Within RPBE ΔSCF on r2SCAN+rVV10 geometries, a surface Co atom (bonded to 9 Co, and to 2 C of the adsorbate; 0.1 Å above the adsorbate-free surface's top heavy atom; one of 2 alike) beside reacted PhSH (split into C6H5S (on Co) and H (on Co)) on uncovered (0001) face of cobalt (coverage 1.19 × 10¹⁴ cm⁻²) (remark: its lab check passed, but had no case like this; its calibration, in a metal, may not carry over; other products may be lower; about the mean of a spin-split line) is found to have an EB(Co 2p3/2) (EF = 0, calibrated to one experimental line) of 778.18 eV.
Within RPBE ΔSCF on r2SCAN+rVV10 geometries, a surface Co atom (bonded to 7 Si, and to Si of the adsorbate; 0.4 Å below the adsorbate-free surface's top heavy atom) beside reacted SiHMe3 (split into C3H9Si (on Co) and H (on Co and Si)) on bare CoSi2(111) slab whose topmost trilayer is Si–Co–Si (coverage 0.91 × 10¹⁴ cm⁻²) (remark: its lab check passed, but had no case like this; its calibration, in a metal, may not carry over; other products may be lower) is found to have an EB(Co 2p3/2) (EF = 0, calibrated to one experimental line) of 778.55 eV.